{"formula": "amorphous InGaZnO4 (a-InGaZnO4)", "case": "O atom (bonded to 2 In, 1 Ga and 1 Zn; 2.91 Å from the defect) at interstitial H (charge -1; as H on metal; nearest metals Zn at 1.7 Å, In at 2.1 Å, Zn at 2.9 Å, Ga at 3.0 Å and In at 3.2 Å)", "xc": "LAK on r2SCAN geometries", "remark": "such values missed their lab check; a learned potential made the glass; usually not the lowest form at this charge; includes a lasting rearrangement of the glass", "¹⁷O NMR quadrupolar coupling parameter C_Q [MHz]": -1.22}